tetragonal Pd4B (space group #141); r²SCAN; density 10.6 g/cm³
rhombohedral PdMnSr2O6 (space group #166); r²SCAN+U; density 5.80 g/cm³
Ca2Au5Si (space group I4mm); r²SCAN (remark: elastically unstable); density 9.77 g/cm³
tetragonal ZnFe9Si2 (space group #139); r²SCAN; density 7.48 g/cm³
orthorhombic GeTeSe (space group #71); r²SCAN+rVV10; density 5.15 g/cm³; vs experimental value: GeTeSe (β): density = 5.2 g/cm³ (phase obtained by shock compression)
tetragonal Al2ZnCo5B2 (space group #127); r²SCAN; density 7.23 g/cm³
tetragonal La2Au4Ge3Bi (space group #115); r²SCAN; density 10.9 g/cm³
Mg3Pt2Ag (space group Cmmm); r²SCAN (remark: elastically unstable); density 9.71 g/cm³
trigonal MnSrF6 (space group #163); r²SCAN+U; density 3.68 g/cm³; vs experimental value: MnSrF6 (BaGeF6 type, R-3m): density = 4.43 g/cm³ (powder, X-ray density)
rhombohedral InCuO3 (space group #160); r²SCAN; density 6.67 g/cm³
orthorhombic RuYLa2 (space group #62); r²SCAN; density 6.58 g/cm³
orthorhombic La2GeBi (space group #63); r²SCAN+rVV10; density 7.30 g/cm³
tetragonal RhScLa (space group #129); r²SCAN (remark: elastically unstable); density 6.63 g/cm³
tetragonal AuBa4 (space group #141); r²SCAN; density 4.63 g/cm³
BaBi2Nb2O9 (space group I4/mmm); r²SCAN; density 7.67 g/cm³
tetragonal MoTi2Zr (space group #123); r²SCAN (remark: elastically unstable); density 6.50 g/cm³
tetragonal Sn3ZnPd4La2 (space group #115); r²SCAN; density 8.48 g/cm³
tetragonal Ir3FeY2P4 (space group #115); r²SCAN; density 9.71 g/cm³
Cu3ZnF7 (space group R3m); r²SCAN; density 4.22 g/cm³
Ba2Ag3AlSn4 (space group P-4m2); r²SCAN; density 6.85 g/cm³
monoclinic IrMgCl6 (space group #5); r²SCAN+rVV10; density 3.90 g/cm³
tetragonal Tl3La5 (space group #140); r²SCAN; density 8.15 g/cm³
orthorhombic Zr4Mg2Sc (space group #65); r²SCAN; density 4.57 g/cm³
tetragonal Bi3AgPd4Sr2 (space group #115); r²SCAN+rVV10; density 9.23 g/cm³